trigonal Al6CuNiPt2 in P3m1 | PBEsol | lowest Γ-point phonon frequency excluding acoustic modes (imaginary reported as negative): 71.65 1/cm
trigonal Al2GaPSb2 in P3m1, S_P defect (next to 3 Al and 1 Ga), 1 in 6 | HSE06 (remark: doubtful) | total magnetic moment per cell: 0.500 μB | maximum local spin moment: 0.025 μB
orthorhombic NaH3O2 in Pbca, v_H^{0} defect (site 3 of 3), 48-atom cell | HSE06+D3(BJ) | calculated maximum gap around the Fermi energy: 2.926 eV | calculated HOMO-LUMO energy gap ΔE_HL: 2.607 eV | total magnetic moment per cell: 1 μB
orthorhombic PtSi(110) slab in Pnma, 4.5 Å film | r²SCAN+SOC | E_vac − E_F: 5.05 eV; vs measured: PtSi (Pnma): work function = 5.4 eV (300 K)
C15 Co2Nb in Fd-3m, Pb_Nb defect, 1 in 8 | OFR2 | electronic DOS in a window of about ±0.4 eV centered on the Fermi energy: 1.435 states/eV per atom
hexagonal InYO3 in P6_3cm, Si_O defect (site 3 of 4), 1 in 18 | r2SCAN | c lattice constant: 12.36 Å | mean distance between the dopant and its 4 nearest neighbours: 2.468 Å | ΔV/V (per-atom volumes): 5.189 %
D019 SnFe3 in P6_3/mmc, Zn_Fe defect, 1 in 18 | r2SCAN | cell length a: 5.513 Å | c lattice constant: 4.349 Å | mean distance between the dopant and its 12 nearest neighbours: 2.730 Å | ΔV/V (per-atom volumes): 1.135 %
tetragonal KHI2(100) slab in I4/mcm, 3.9 Å film | PET-OMat-S (machine-learned potential) | surface energy γ: 0.07 J m-2